Simulation summary

At the DFT (LDA) level, MoPt2Cu(1 1 0) surface [P4/mmm] (7.8 Å thick film) shows a vacuum work function of 5.27 eV.
According to TASK, a (001) film of Sr2PdIn2 (about 11 Å thick (on the ordered crystal's own axes), with Ga for the outermost In) has a vacuum work function of 2.30 eV.
According to BEEF-vdW, corundum-type V2O3(10-11) surface [R-3c] (4.0 Å thick film) has a vacuum work function of 4.46 eV. In experiments on V2O3 (R-3c), the work function is 4.9 eV (average for clean surface).
According to DFT-r2SCAN, a (001) thin film of Au2Ag3Zn6 (approximately 10 Å thick, indexed in the unit cell of the ordered structure) has a vacuum work function of 4.54 eV.
According to DFT (LDA), SrMgHfPt2(1 0 0) surface [I-4m2] (4.3 Å thick film) (remark: doubtful) has a vacuum work function of 2.50 eV.
According to DFT-PBEsol, the (001) surface of NbRu6Al5 [Immm] (6.4 Å film) has a vacuum work function of 4.74 eV.
According to optB88-vdW, the (010) surface of WMo [Cmme] (6.7 Å film) has a vacuum work function of 4.62 eV.
According to DFT-PBEsol, a (110) film of MgAuIn (about 9 Å thick, with Hg for the outermost Au) has a vacuum work function of 4.16 eV.
At the TM level, Ti4C2GeSn(11-20) surface [P-6m2] (7.8 Å thick film) shows a vacuum work function of 3.67 eV.
According to DFT-HSE06, CuP4(0 1 0) surface [P2_1/c] (7.3 Å thick film) has a vacuum work function of 5.32 eV.
According to DFT-PBEsol, a (100) film of ScPd2Cu (about 10 Å thick ({110} on the underlying tetragonal axes)) has a vacuum work function of 3.97 eV.
At the DFT-PBEsol level, a (100) film of LaSnO (about 10 Å thick (on the ordered crystal's own axes)) shows a vacuum work function of 2.83 eV.
At the DFT-PBEsol level, SrGa2Al(0 0 1) surface [Pnma] (11.4 Å thick film) shows a vacuum work function of 3.58 eV.
At the HSE03 level, Sc4Ru3Co(1 0 0) surface [I4/mmm] (8.9 Å thick film) shows a vacuum work function of 3.87 eV.
At the TM level, the (110) surface of NbIr8 [I4/mmm] (11.6 Å film) shows a vacuum work function of 5.25 eV.
According to DFT-HSE06, the (110) surface of Ag4CuZn5 [P4/mmm] (4.2 Å film) has a vacuum work function of 4.31 eV.
According to DFT-HSE06, the (11-20) surface of Sr2CuGa [R3m] (8.7 Å film) has a vacuum work function of 2.87 eV.
According to HISS, Pd3Se2(1 0 0) surface [Cmcm] (5.4 Å thick film) has a vacuum work function of 5.16 eV.
According to DFT-r2SCAN, Co3NiCu3(1 0 0) surface [I4mm] (6.2 Å thick film) has a vacuum work function of 4.39 eV.
According to optB88-vdW, the (10-11) surface of AlB2-type ZrB2 [P6/mmm] (12.9 Å film) has a vacuum work function of 4.35 eV. In the lab, ZrB2 (P6/mmm) shows a work function of 3.67 eV (extrapolated to 0 K; increases linearly with temperature, thermionic emission).
According to DFT-HSE06, a neutral Pd vacancy defect (10-fold site) in a sheet of Pd5SnTe2 (simulation box of 32 atoms) (remark: doubtful) has a vacuum work function of 4.74 eV.
According to vdW-DF3-opt2, the (100) surface of CaPt2Ga2 [P4/nmm] (8.2 Å film) has a vacuum work function of 4.02 eV.
According to DFT (LDA), the (010) surface of CaZr5N6 [C2/m] (14.6 Å film) has a vacuum work function of 2.77 eV.
At the DFT-HSE06 level, the (001) surface of Ta2Mn [I4/mmm] (14.5 Å film) shows a vacuum work function of 4.39 eV.
At the DFT-PBEsol level, a (001) thin film of Mg3PtPd (approximately 9 Å in thickness, {110}-oriented with respect to the parent tetragonal axes) shows a vacuum work function of 4.15 eV.
At the DFT-r2SCAN level, layered LiRhO2(11-20) surface (7.6 Å thick film) shows a vacuum work function of 4.32 eV.
According to v2-sregTM, PdNiCu2(11-20) surface [R-3m] (3.9 Å thick film) has a vacuum work function of 4.66 eV.
According to DFT (LDA), the (001) surface of Au3InSbBi [P21/m] (8.8 Å film) has a vacuum work function of 4.63 eV.
At the N12 level, ε-Ti2N(1 0 1) surface (10.2 Å thick film) shows a vacuum work function of 2.68 eV.
At the DFT-r2SCAN level, Mg4Au2In(10-11) surface [R-3m] (11.9 Å thick film) shows a vacuum work function of 3.76 eV.
At the BEEF-vdW level, a (100) thin film of La3Pd (roughly 7 angstroms thick) shows a vacuum work function of 3.11 eV.
According to DFT-r2SCAN, Rh2Ni3(0 0 1) surface [Immm] (6.4 Å thick film) has a vacuum work function of 4.51 eV.